Simulation summary

DFT (PBEsol) predicts that MnCoB₂ (Pmn2₁) has a density of states within about 0.2 eV of the Fermi level of 0.517 states/eV per atom, a spin polarisation near the Fermi level of -46.04 % and a largest spin moment on one atom of 1.656 μB. DFT (PBEsol) gives a sheet of Sn₂Se₃Te (in the unit cell of W₂Se₃Te) a density of states within about 0.2 eV of the Fermi level of 0.384 states/eV per atom. DFT (PBE) gives AuBiSe₂ (P3m1) a density of states within about 0.2 eV of the Fermi level of 0.256 states/eV per atom and a mean Fermi velocity of 4.391 10⁵ m/s. DFT (PBEsol) gives LiCaMg₂ (P4/mmm) ((001) plane strained biaxially by +1.2%) a density of states within about 0.2 eV of the Fermi level of 0.560 states/eV per atom, an energy relative to the unstrained cell of 1.009 meV/atom and a mean in-plane stress, positive in tension of 0.505 GPa. DFT (PBEsol) gives AcH₂ (Fm3̄m) (-2.25% strain along the [111] axis, no transverse cell relaxation) a density of states within about 0.2 eV of the Fermi level of 0.296 states/eV per atom, a mean Fermi velocity of 5.749 10⁵ m/s, an energy relative to the unstrained cell of 3.373 meV/atom and a uniaxial stress, positive in tension of -2.770 GPa. DFT (PBE) predicts that Li2Pt (P63/mmc) has a density of states within about 0.2 eV of the Fermi level of 0.152 states/eV per atom. DFT-LDA gives TaVS₅ (Pm) (at a pressure of 12 GPa) a density of states within about 0.2 eV of the Fermi level of 0.591 states/eV per atom. DFT (PBEsol) predicts that NbMnSi (P6̄2m) ((0001) plane strained biaxially by +1.5%) has a density of states within about 0.2 eV of the Fermi level of 0.758 states/eV per atom, a spin polarisation near the Fermi level of 52.07 %, a largest spin moment on one atom of 0.649 μB, an energy relative to the unstrained cell of 5.047 meV/atom and a mean in-plane stress, positive in tension of 3.954 GPa. LAK predicts that Ti₂CN (P4/mmm) (at a pressure of 4 GPa) has a density of states within about 0.2 eV of the Fermi level of 0.304 states/eV per atom and a mean Fermi velocity of 6.316 10⁵ m/s. DFT (PBEsol) gives IrCo₂Ni (P6̄m2) a density of states within about 0.2 eV of the Fermi level of 1.296 states/eV per atom, a mean Fermi velocity of 2.634 10⁵ m/s, a spin polarisation near the Fermi level of -25.87 %, a largest spin moment on one atom of 1.700 μB, a Drude plasma energy (mean over directions) of 5.564 eV and a Drude plasma energy (in the basal plane) of 6.006 eV. DFT (PBEsol) gives MnFeCo₂Ni₄ (Pmm2) (+1.2% uniaxial strain parallel to [001]) a density of states within about 0.2 eV of the Fermi level of 0.986 states/eV per atom, a spin polarisation near the Fermi level of -10.73 %, a largest spin moment on one atom of 2.921 μB, an energy relative to the unstrained cell of 0.748 meV/atom and a uniaxial stress, positive in tension of 1.973 GPa. DFT (PBE) gives a sheet of CuFeCl₄ (ε_biax = -0.5% in plane) a density of states within about 0.2 eV of the Fermi level of 0.577 states/eV per atom, a spin polarisation near the Fermi level of -97.35 %, a largest spin moment on one atom of 3.796 μB, an energy relative to the unstrained cell of 0.239 meV/atom and a mean in-plane stress, positive in tension of -0.190 N/m.